tetragonal TaMnNiRh (space group I-4m2, tetragonal), uniaxial [001] strain of +0.75% by PBEsol+DMFT -> largest lasting moment of a d shell in the paramagnet 2.518 μB, largest instantaneous moment of a d shell 2.962 μB
tetragonal Nb3B2 (space group P4/mbm, tetragonal) by PBEsol+DMFT -> largest lasting moment of a d shell in the paramagnet 0.054 μB, largest instantaneous moment of a d shell 1.694 μB, mass enhancement of the quasiparticles 1.067
rhombohedral LiNi5 (space group R32, rhombohedral) by PBEsol+DMFT -> largest lasting moment of a d shell in the paramagnet 0.340 μB, largest instantaneous moment of a d shell 1.023 μB, mass enhancement of the quasiparticles 2.278
Mg2WMo (space group P4mm) by PBEsol+DMFT -> largest lasting moment of a d shell in the paramagnet 0.140 μB, largest instantaneous moment of a d shell 1.739 μB, mass enhancement of the quasiparticles 1.069